Computed values

| Crystal | Space group | Case | Theory | Result |
|---|---|---|---|---|
| TaNiSi2 | Pmn2_1, orthorhombic | - | MACE-MPA-0 (machine-learned potential) | B0 214 GPa |
| TlBiMo2O6 | Pmm2, orthorhombic | +3% biaxial strain in the (100) plane | rev-vdW-DF2 | N(E) within ~0.2 eV of EF 0.365 states/eV per atom; average in-plane stress (tensile positive) 8.243 GPa |